Compound; Symmetry; Case; Functional; Remark; Result
Zr3AuC; Cmcm; -; PBEsol; -; wavenumber of the lowest-lying optical phonon at the Brillouin zone centre (negative if imaginary) 81.47 cm^-1
K2NaNbO4; I-4; Rb substituting for K (site 2 of 2), 1 in 10; DD-r2SCANH; -; "calculated largest energy gap near the Fermi level 7.931 eV; calculated HOMO-LUMO gap 7.931 eV"
ordered PuSe0.5S0.5; P4/mmm; -; PBEsol+SOC; -; calculated band-gap energy 0.00 eV
Al4PAsSb2; R3m; Zn substituting for Al (next to 1 As and 3 P), 1 in 16; r2SCAN; -; "calculated largest energy gap near the Fermi level 1.034 eV; calculated HOMO-LUMO gap 0.000 eV"
MgZn3Se3Te; R3m; copper substitutional on zinc (CuZn) (site 3 of 3), 1 out of 12; PBEsol; -; ΔE_sub 0.99 eV
Sr2Sc2O5; C2/m; (010) surface, 4.1 Å film; PBEsol; -; surface energy 0.98 J/m2
Ni3InSnSe2; R-3m; neutral vacancy on the selenium sublattice (VSe), vs. pure elements, 28 atoms/cell; r2SCAN; -; energy of formation 2.19 eV
Ga4TeSeS2; Pm; free-standing 2D crystal, layer count 1; HSE06+D3; -; calculated minimum direct band gap 2.329 eV
Sc8FeCu2; C2/m; (110) facet, thickness t = 13.4 Å; PBEsol; -; electronic density of states near the Fermi level (within about 0.2 eV) 1.055 states/eV per atom
NbAu2; P6/mmm; lead substitutional on niobium (PbNb), 1 out of 9; HISS; -; electronic density of states near the Fermi level (within about 0.4 eV) 0.357 states/eV per atom
Hf3GaN2; P6_3/mmc; -; optB88-vdW; -; electronic density of states near the Fermi level (within about 0.4 eV) 0.382 states/eV per atom
Be2SiGePSbAs2; P1; -; PBEsol; -; enthalpy of formation -0.10 eV/atom
In6N5As; Cm; neutral vacancy on the indium sublattice (VIn) (site 3 of 4), cell size N_atoms = 36; HSE06; -; "calculated largest energy gap near the Fermi level 0.377 eV; calculated HOMO-LUMO gap 0.000 eV"
Li4ZnN2; R-3m; -; rSCAN; -; hole effective mass m_h* harmonically averaged over directions 1.226 m_0
ZrTa5Al2C4; P-3m1; vanadium substitutional on tantalum (site 3 of 3), 1 out of 20; HSE06; -; electronic density of states near the Fermi level (within about 0.4 eV) 0.228 states/eV per atom
Sc5Te8; C2/m; neutral Te vacancy (site 2 of 3), 26-atom cell; MS1; -; electronic density of states near the Fermi level (within about 0.4 eV) 0.033 states/eV per atom
Sb2Te2Se3; C2/m; -; SCAN+rVV10; -; enthalpy of formation -0.02 eV/atom
BaPt4B4; I4/m; (001) facet, thickness t = 3.5 Å; HISS; -; electronic density of states near the Fermi level (within about 0.2 eV) 0.269 states/eV per atom
BaSrCuGe; R3m; -; r2SCAN; -; "lattice parameter a 4.391 angstrom; unit-cell edge length c 25.57 angstrom; density 4.214 g/cm3; mean nearest-neighbour distance 2.900 angstrom; closest atom–atom distance 2.536 angstrom"
BaCaHgBi2; Cmc2_1; -; PBEsol; without LO-TO splitting; highest-frequency Γ mode without LO–TO splitting 200 cm^-1
Mg3Sc3CuGe2; P-62m; -; vdW-DF-cx; doubtful: it includes the strain energy of another functional's geometry; enthalpy of formation -0.53 eV/atom
Pt4AuCu; P4/mmm; -; PBEsol; -; bulk elastic modulus 244 GPa
Sr2AsI; -; (11-20)-oriented slab, slab thickness of about 9 Å, indexed in the ordered cell, As atoms nearest the surface replaced with P; HSE06; -; calculated band-gap energy 1.81 eV
Ca3Ag8Ga; Cm; -; OFR2; -; electronic density of states near the Fermi level (within about 0.4 eV) 0.434 states/eV per atom